Calculations on HfPtS4 [P2/m] with GW (G0W0 from PBE) yield a calculated band gap of 1.36 eV.